First-principles data

DFT-r2SCAN run on warwickite-type MgGaO(BO3) finished: calculated minimum vertical gap between the valence and conduction bands = 4.14 eV
DFT-HSE06 run on trigonal PaPuMoO6 (P-31c) finished: calculated minimum vertical gap between the valence and conduction bands = 1.02 eV
DFT-HSE06 run on monoclinic Ba2TcF8 (C2/m) finished: calculated minimum vertical gap between the valence and conduction bands = 5.44 eV
DFT-HSE06 run on CuV2O6 (C2/c) finished: calculated minimum vertical gap between the valence and conduction bands = 3.71 eV
DFT-HSE06 run on triclinic C4H20B20Te4 (P-1) finished: calculated minimum vertical gap between the valence and conduction bands = 3.21 eV, calculated band gap including spin-orbit coupling = 3.10 eV, calculated minimum vertical band gap in the presence of SOC = 3.21 eV
DFT-HSE06 run on cubic V4SiSe4S4 (F-43m) finished: calculated minimum vertical gap between the valence and conduction bands = 1.48 eV
DFT-HSE06 run on SrAu2O2 (I41/amd) finished: calculated minimum vertical gap between the valence and conduction bands = 2.22 eV, calculated band gap including spin-orbit coupling = 1.71 eV, calculated minimum vertical band gap in the presence of SOC = 1.71 eV
DFT-HSE06 run on BiPtO3 (P21/m) finished: calculated minimum vertical gap between the valence and conduction bands = 1.97 eV, calculated band gap including spin-orbit coupling = 1.70 eV, calculated minimum vertical band gap in the presence of SOC = 1.81 eV